Computed values

orthorhombic AcIBr2 (space group Cmcm, no. 63)
functional: r²SCAN
r²SCAN energy gap without spin-orbit interaction: 3.33 eV